Calculated properties

Task: estimate the MACE-MPA-0 (machine-learned potential) result for InGaAlN3 (space group Cmc2_1) (at 5 GPa).
Answer: atomic volume 12.2 A^3/atom